Computed values

Tl2PdCl6 (space group Fm-3m) by DFT-r2SCAN → r2SCAN Eg w/o SOC 1.03 eV
CuNb₄C₂S (space group P-6m2, No. 187) by DFT-r2SCAN → bare conduction-electron plasma energy Ep 3.21 eV, minimum Drude plasma frequency over polarization directions 2.95 eV, energy of the lowest plasmon mode 21.50 eV, plasmonic quality factor −ε1/ε2 at 633 nm 0.10, solar-weighted absorptance of an optically thick sample 40 %, fraction of daylight transmitted by a 10-nm-thick film 26 %